When the reaction O-Sn(NMe2)3* + H2O → O-Sn(NMe2)2(OH)* + HNMe2 (co-reactant's ligand exchange; following O-H* + Sn(NMe2)4 → O-Sn(NMe2)3* + HNMe2; the grafted Sn is bonded to two O of the surface) on hydroxylated monoclinic HfO2(-111) with 2.3 terminal and 2.3 bridging OH/nm² (A = 1.31 nm² per surface cell) is calculated with transition-state theory on r2SCAN+rVV10 (remark: this method missed its lab check on barriers; a higher saddle may lie on the way; the barrier may be largely the molecule's release from another site), the log10 r (r in s⁻¹ per free site), from the gas phase at 1 Torr and 400 °C is 2.8, the log10 of the rate coefficient in s⁻¹ for crossing the barrier out of the adsorbed state at 100 °C is -3.2, the log10 of the rate coefficient in s⁻¹ for crossing the barrier out of the adsorbed state at 200 °C is 0.4, the log10 of the rate coefficient in s⁻¹ for crossing the barrier out of the adsorbed state at 300 °C is 2.8 and the log10 of the rate coefficient in s⁻¹ for crossing the barrier out of the adsorbed state at 400 °C is 4.4.
We ran transition-state theory on RPBE//r2SCAN+rVV10 on the reaction O-SiH2(NEt2)* + H2O → O-SiH(NEt2)(OH)* + H2 (co-reactant's ligand exchange; following O-H* + SiH2(NEt2)2 → O-SiH2(NEt2)* + HNEt2; the grafted Si is bonded to one O of the surface) on hydroxylated α-cristobalite SiO2(101) (single silanols, 4.9 OH/nm²) (in-plane supercell area of 1.63 nm²) (remark: r2SCAN+rVV10 missed its lab check on barriers; a higher saddle may lie on the way) and found that its log10 of the barrier-crossing rate in s⁻¹ per vacant site from the gas phase at 100 °C and 1 Torr is -16.4, its log10 of the barrier-crossing rate in s⁻¹ per vacant site from the gas phase at 200 °C and 1 Torr is -12.7, its log10 of the barrier-crossing rate in s⁻¹ per vacant site from the gas phase at 300 °C and 1 Torr is -10.4, its log10 of the barrier-crossing rate in s⁻¹ per vacant site from the gas phase at 400 °C and 1 Torr is -8.7, its common logarithm of the rate coefficient in s⁻¹ for reaction from the adsorbed state at T = 100 °C is -9.0 and its common logarithm of the rate coefficient in s⁻¹ for reaction from the adsorbed state at T = 200 °C is -4.7.